Simulation summary

r²SCAN+rVV10 predicts that a neutral Al vacancy (site 4 of 5) in ScAl5N6 [P3m1] (48-atom cell) has a total spin moment per cell of 3 μ_B and a max. atomic spin moment ms of 0.609 μ_B.

PBEsol gives Rh substituting for Cu (RhCu) in stannite-type Cu2ZnSnSe4 (10% Rh) (remark: doubtful: the moment doesn't fit the electron count, so bands are partly filled on this k-mesh) a total spin moment per cell of 1.26 μ_B and a max. atomic spin moment ms of 0.548 μ_B.

r²SCAN predicts that a neutral vacant Rb site (VRb) (10-fold site) in Rb2P3 [Fmmm, #69] (30-atom cell) (remark: doubtful: the moment doesn't fit the electron count, so bands are partly filled on this k-mesh) has a total spin moment per cell of 0.704 μ_B and a max. atomic spin moment ms of 0.069 μ_B.

LDA predicts that a neutral Fe interstitial (Fe_i) in Na2FeSe2 [Ibam, #72] (30-atom cell) (remark: not the ground state) has a total spin moment per cell of 26 μ_B and a max. atomic spin moment ms of 3.072 μ_B.

r²SCAN predicts that a neutral vacant O site (VO) (site 3 of 6) in HfTi2O6 [P1, #1] (36-atom cell) (remark: doubtful: two programs disagree under PBEsol) has a total spin moment per cell of 2 μ_B.

r²SCAN predicts that a neutral vacant U site (VU) in Ba2UNiO6 [Fm-3m, #225] (40-atom cell) has a total spin moment per cell of 7.997 μ_B and a max. atomic spin moment ms of 1.645 μ_B.

r²SCAN+rVV10 predicts that As substituting for Bi (AsBi) in BiInMn2O6 [R3, #146] (1 in 4) has a total spin moment per cell of 32 μ_B and a max. atomic spin moment ms of 3.956 μ_B.

LDA gives B substituting for Sn in 4H-SnS2 [P63mc] (1 in 8) a total spin moment per cell of 1 μ_B and a max. atomic spin moment ms of 0.178 μ_B.